Simulation summary

compound  system  theory  remark  result
HfO2 (amorphous, 6.7 surface F per nm²)  MoO2Cl2 adsorbed on a full inhibitor layer of (dimethylamino)trimethylsilane (bound by SiMe3(NMe2) + F* → C2H6N* + SiC3H9F; 2.5 per nm²), 1.19 nm² supercell  HSE06-D3(BJ)//r2SCAN+rVV10  not checked against measurements; includes a rearrangement of the surface; one patch of a glass that a learned potential made; the slab has a lower form  non-dissociative adsorption energy (negative if bound) -1.38 eV
bare TiN(100)  reaction Ru(PhEt)(Et-chd) → Ru(PhEt)* + Et-chd* (Ru(PhEt)(Et-chd) = (1-ethyl-1,4-cyclohexadiene)(ethylbenzene)ruthenium) at a full inhibitor layer of trimethoxy(propyl)silane (bound by Si(nPr)(OMe)3 → SiC5H13O2* + CH3O*; 1.7 per nm²), less one molecule per cell,, 1.78 nm² cell, gas at 10 Pa  transition-state theory on optB88-vdW//r2SCAN+rVV10  not checked against measurements; from a constrained structure, not a true saddle; the top may be a constrained point on the way into the layer; with estimated vibrations  log10 k_fwd (k_fwd in s⁻¹, adsorbed reactant) at 250 °C 3.0; log10 of the backward rate constant (s⁻¹) at 250 °C -7.2; log10 of the reaction probability at 250 °C -4.3
clean (0001) facet of Ru  tetrakis(ethylmethylamido)hafnium adsorbed on a full inhibitor layer of pyridine (bound by pyridine → pyridine*; 2.5 per nm²), surface cell area 1.57 nm², p = 10 Pa  transition-state theory on r2SCAN+rVV10  not checked against measurements; with estimated vibrations  lg θeq for molecular adsorption at 250 °C, with no reactions considered -7.2
amorphous Al2O3 with 7.2 OH per nm²  reaction Mo(CO)6 → Mo(CO)5* + CO at a full inhibitor layer of trimethoxy(phenyl)silane (bound by SiPh(OMe)3 + H* → SiC8H11O2* + CH4O; 1.8 per nm²), 1.11 nm² cell  r2SCAN+rVV10  one patch of a glass that a learned potential made; the slab has a lower form  reacting Mo-O distance at the transition state 2.68 Å; reacting Mo-C distance at the transition state 2.96 Å
bare W(110)  reaction ZrCp(NMe2)3 → C11H22N3Zr* + H* (by C-H scission; ZrCp(NMe2)3 = (cyclopentadienyl)tris(dimethylamido)zirconium) at a full inhibitor layer of butanethiol (bound by BuSH → C4H9S* + ½ H2; 6.1 per nm²), less one molecule per cell,, 1.48 nm² cell, gas at 10 Pa  transition-state theory on rev-vdW-DF2//r2SCAN+rVV10  not checked against measurements; from a constrained structure, not a true saddle; the final products' energy is unknown; the reference layer relaxed to a lower form; with estimated vibrations  common logarithm of the net per-site reaction rate in s⁻¹ at 150 °C, competition from other reactions ignored -62.2; common logarithm of the net per-site reaction rate in s⁻¹ at 250 °C, competition from other reactions ignored -51.7; common logarithm of the net per-site reaction rate in s⁻¹ at 350 °C, competition from other reactions ignored -44.5
amorphous SiO2 with 4.1 OH per nm²  reaction O-[C3H9Si]* + Mo(MeCp)(CO)2(NO) → O-Mo(CO)2(NO)* + [C3H9Si]MeCp (Mo(MeCp)(CO)2(NO) = dicarbonyl(methylcyclopentadienyl)(nitrosyl)molybdenum) at a full inhibitor layer of (dimethylamino)trimethylsilane (bound by SiMe3(NMe2) + H* → SiC3H9* + C2H7N; 2.8 per nm²), 1.45 nm² cell  HSE06-D3(BJ)//r2SCAN+rVV10  not checked against measurements; from a constrained structure, not a true saddle; one patch of a glass that a learned potential made; the slab has a lower form  ETS relative to the separated reactants 3.78 eV; activation energy Ea referenced to the adsorbed state 4.43 eV
NH2/NH-terminated amorphous Si3N4 (4.3 NH2/nm², 4.3 NH/nm²)  bis(ethylcyclopentadienyl)ruthenium adsorbed on a full inhibitor layer of 1,2-ethanedithiol (bound by ethanedithiol + NH2* → C2H5S2* + NH3; 3.4 per nm²), less one molecule per cell,, surface cell area 1.16 nm², p = 10 Pa  transition-state theory on optB88-vdW//r2SCAN+rVV10  not checked against measurements; one patch of a glass that a learned potential made; the reference layer relaxed to a lower form; the slab has a lower form; with estimated vibrations  lg θeq for molecular adsorption at 250 °C, with no reactions considered -4.6
clean (111) facet of Cu  reaction [C4H9S]* + Ru(EtCp)(dmpd) → dmpd* + [C4H9S]Ru(EtCp) (Ru(EtCp)(dmpd) = (2,4-dimethylpentadienyl)(ethylcyclopentadienyl)ruthenium) at a full inhibitor layer of butanethiol (bound by BuSH → C4H9S* + ½ H2; 6.1 per nm²), less one molecule per cell,, 1.48 nm² supercell  r2SCAN+rVV10  not checked against measurements; an inhibitor lifts off the surface, over an unknown barrier; from a constrained structure, not a true saddle; its electronic state is in doubt  ETS relative to the separated reactants 4.51 eV; activation energy Ea referenced to the adsorbed state 5.14 eV
bare Mo(110)  reaction C3H8N* + H2 → NMe3 + H* at a full inhibitor layer of trimethylamine (bound by NMe3 → C3H8N* + ½ H2; 3.3 per nm²), 1.54 nm² cell, gas at 10 Pa  transition-state theory on r2SCAN+rVV10  this method missed its lab check on layers' densities and losses; the loss may only thin the layer; the saddle may be that of another motion  common logarithm of the net per-site reaction rate in s⁻¹ at 150 °C, competition from other reactions ignored -6.9; common logarithm of the net per-site reaction rate in s⁻¹ at 250 °C, competition from other reactions ignored -3.0; common logarithm of the net per-site reaction rate in s⁻¹ at 350 °C, competition from other reactions ignored -0.4; common logarithm of the net per-site reaction rate in s⁻¹ at 450 °C, competition from other reactions ignored 1.4
amorphous WO3 with 4.1 OH per nm² (a model of tungsten's native oxide), carrying the product of O-H* + Mo(cht)(CO)3 → O-Mo(CO)3(cht·H)*  reaction Mo(CO)3(cht·H)* + H2 → MoH(CO)3(cht·H)* + H* (with that H on an atom that held the fragment), 1.46 nm² supercell  r2SCAN+rVV10  not checked against measurements; a lower path may exist; an unconfirmed saddle; one patch of a glass that a learned potential made; the precursor's own reaction is doubtful  activation energy Ea referenced to the adsorbed state 1.15 eV; ETS relative to the separated reactants 1.06 eV
amorphous MoO3 with 4.1 OH per nm² (a model of molybdenum's native oxide), carrying the product of Ru(cymene)(chd) → Ru(cymene)* + chd  reaction Ru(cymene)* + H2 → Ru(H2)* + cymene, 1.46 nm² cell, gas at 10 Pa  transition-state theory on HSE06-D3(BJ)//r2SCAN+rVV10  not checked against measurements; a lower path may exist; from a constrained structure, not a true saddle; includes a rearrangement of the surface; one patch of a glass that a learned potential made; the precursor's own reaction is doubtful; with estimated vibrations  Arrhenius activation energy at 250 °C, relative to the adsorbed state 1.39 eV; log10 k_fwd (k_fwd in s⁻¹, adsorbed reactant) at 250 °C 0.9
bare c-TaN(100) (distorted)  reaction Mo(cht)(CO)3 → Mo(cht)(CO)2* + CO* (Mo(cht)(CO)3 = tricarbonyl(cycloheptatriene)molybdenum), 1.54 nm² supercell  r2SCAN+rVV10  this method missed its lab check on barriers; a structure isn't fully relaxed; its electronic state is in doubt; the adsorbed molecule has a nearly broken bond; the ideal slab's distortion is peculiar to this cell  activation energy Ea referenced to the adsorbed state 1.68 eV
Si(100)-(2×1):NH2,H (one pair per dimer, NH2 confined to one side of the dimer row)  reaction [C4H9S]* + Hf(NMe2)4 → NMe2* + [C4H9S]Hf(NMe2)3 (Hf(NMe2)4 = tetrakis(dimethylamido)hafnium) at a full inhibitor layer of butanethiol (bound by BuSH + NH2* → C4H9S* + NH3; 3.4 per nm²), 1.18 nm² supercell  ωB97M-V//r2SCAN+rVV10  not checked against measurements  ETS relative to the separated reactants 1.27 eV; activation energy Ea referenced to the adsorbed state 2.02 eV; reaction energy with the products still adsorbed, referenced to the separated reactants -1.09 eV; ΔEr for non-interacting reactants going to non-interacting products 0.03 eV